Ga2SeS (P-6m2)
functional: PBE+D3(BJ)
harmonic mean of the directional hole effective masses: 0.296 m_0